Calculated properties

Compound, Symmetry, Case, Theory, Remark, Result
Gd₂GeO₅, P2₁/c, -, DD-RSH-CAM, -, calculated largest eigenvalue gap in the neighborhood of the Fermi level 6.794 eV; calculated energy of the lowest unoccupied state relative to the highest occupied state 6.794 eV; largest atomic spin magnetic moment 6.983 Bohr magnetons
Ti₂Co₃Si, P6₃/mmc, "zirconium-for-titanium substitution (Zr_Ti), 1 in 12", r2SCAN, -, mean density of states in a window of roughly ±0.4 eV centred on E_F 0.941 states/eV per atom
Al₂Si₂S₃O₃, P1, -, HSE06, -, cell volume per atom 14.3 Å³/atom
La₂Ni₂Ga(100), Cmmm, 9.8 Å film, HSEsol+SOC, -, calculated bandgap energy 0.00 eV
MgCu₂GeSe₄(100), I-42m, 11.4 Å film, HSE06, -, mean nearest-neighbor separation 2.356 angstrom; film thickness t from the outermost nuclear positions 11.72 angstrom; minimum nearest-neighbour distance 2.257 angstrom
Ta₂Rh₂In, I4/mmm, -, LDA, -, calculated bandgap energy 0.00 eV
Au4Zn3In, P4/mmm, "neutral Zn vacancy (site 1 of 3), 32-atom cell", r2SCAN+D3(BJ)-ATM+SOC, doubtful, mean density of states in a window of roughly ±0.4 eV centred on E_F 0.260 states/eV per atom
delta-tungsten mononitride, -, -, WC, -, mean density of states in a window of roughly ±0.4 eV centred on E_F 0.505 states/eV per atom